First-principles data

Calculations on Hf5Al2N3 (R-3m) (+1% uniaxial strain along [11-20]) with SOGGA yield a calculated electronic band gap of 0.00 eV.
With AK13, we obtain for InWN3 (Pmc21) (+1% biaxial strain in the (001) plane) a calculated electronic band gap of 1.39 eV.
Calculations on TaPdTe<sub>4</sub> (Cm, no. 8) (+1% (100) biaxial strain) with HSE06 yield a calculated electronic band gap of 0.00 eV.
With AM05, we obtain for Ca<sub>3</sub>PtPd<sub>8</sub> (R-3m, no. 166) a calculated electronic band gap of 0.00 eV.
With HSE12s+SOC, we obtain for Mo<sub>2</sub>Re<sub>2</sub>S<sub>7</sub>Se (P3m1, no. 156) (pressure: 1 GPa) a calculated electronic band gap of 0.00 eV.
Calculations on Ir<sub>2</sub>NiSn (P4/mmm, no. 123) with r2SCAN yield a calculated electronic band gap of 0.00 eV.
Calculations on Ag<sub>2</sub>HfS<sub>2</sub>Se (C2/m, no. 12) with Hartree-Fock yield a calculated electronic band gap of 8.04 eV.
Calculations on UNi2In (Fm-3m) (+1.2% biaxial strain in the (001) plane) with r2SCAN+rVV10 yield a calculated electronic band gap of 0.00 eV. When unstrained UNi2In (MnCu2Al type, Fm-3m) is measured, the band gap is 0 eV (a metal, no gap).
Calculations on MnLi<sub>3</sub>Zn<sub>4</sub> (P4/mmm, no. 123) with PBEsol yield a calculated electronic band gap of 0.00 eV.
With HSE06+D3(BJ), we obtain for SrBi2S4 (R-3m) (on the lattice of CaBi2S4) a calculated electronic band gap of 1.57 eV.
Calculations on Sr<sub>2</sub>ZrTiN<sub>4</sub> (P4mm, no. 99) with GLLB-SC yield a calculated electronic band gap of 2.24 eV.
With r2SCAN, we obtain for InB<sub>3</sub>AsSb<sub>3</sub> (Pmm2, no. 25) a calculated electronic band gap of 0.00 eV.
With HSE06, we obtain for Mg<sub>2</sub>Ge<sub>2</sub>P<sub>3</sub>As (C2, no. 5) (P1 ordered phase, 67% dissimilar pairs) a calculated electronic band gap of 2.05 eV.
Calculations on Ga<sub>3</sub>Al<sub>4</sub>P<sub>6</sub>As (R3m, no. 160) with GW (G₀W₀@r2SCAN) yield a calculated electronic band gap of 1.86 eV.
With LDA (VWN), we obtain for Ta4Nb5 (I4/mmm) a calculated electronic band gap of 0.00 eV.
Calculations on CoPtZnO4 (Imma) with r2SCAN yield a calculated electronic band gap of 0.00 eV.
Calculations on a 2D slab of WSeTe with LDA (remark: doubtful: the gap is so narrow that the bands may be crossed or inverted) yield a calculated electronic band gap of 0.12 eV.
Calculations on Cr4AgHgSe8 (F-43m) (spins tetrahedral) with HSE06 yield a calculated electronic band gap of 0.00 eV.
With M06-2X, we obtain for CuZn<sub>2</sub>GaTe<sub>4</sub> (I-42m, no. 121) a calculated electronic band gap of 4.28 eV.
With r2SCAN, we obtain for Tl<sub>4</sub>CdHgSe<sub>4</sub> (P2/m, no. 10) a calculated electronic band gap of 0.76 eV.
Calculations on Fe<sub>3</sub>Pt<sub>2</sub> (I4/mmm, no. 139) with WC yield a calculated electronic band gap of 0.00 eV.
With PBEsol, we obtain for Ba<sub>2</sub>IrCuO<sub>6</sub> (I4/m, no. 87) (+3% biaxial (100) strain at constant perpendicular cell length) a calculated electronic band gap of 0.00 eV.
Calculations on HfGe<sub>2</sub>SSe<sub>5</sub> (Cm, no. 8) with LDA yield a calculated electronic band gap of 0.00 eV.
Calculations on Sc<sub>2</sub>GeTe (P-3m1, no. 164) with HSE06 yield a calculated electronic band gap of 0.00 eV.
Calculations on Hf<sub>2</sub>InTe<sub>4</sub> (P2/m, no. 10) ([010] axis strained uniaxially by +3%) with PBEsol yield a calculated electronic band gap of 0.00 eV.
With HSE06@PBE, we obtain for GeSiO<sub>4</sub> (C222<sub>1</sub>, no. 20) (+1.5% biaxial (010) strain at constant perpendicular cell length) a calculated electronic band gap of 6.31 eV.
With HSE06, we obtain for Hg<sub>2</sub>Zn<sub>2</sub>SeTe<sub>3</sub> (P3m1, no. 156) a calculated electronic band gap of 0.33 eV.
Calculations on AgCdSeF (P4/nmm, no. 129) (same cell size and shape as AgPbSeF) with r2SCAN yield a calculated electronic band gap of 0.00 eV.
Calculations on KIF (I4/mmm, no. 139) with PBE0 yield a calculated electronic band gap of 2.86 eV.
Calculations on Ca<sub>4</sub>SSe<sub>3</sub> (Cmmm, no. 65) with r2SCAN yield a calculated electronic band gap of 2.54 eV.
Calculations on HSbSe<sub>2</sub> (C2/m, no. 12) with HSE06+D3 yield a calculated electronic band gap of 1.35 eV.
Calculations on RbZn<sub>4</sub>P<sub>3</sub> (R-3m, no. 166) with HSE12 yield a calculated electronic band gap of 1.30 eV.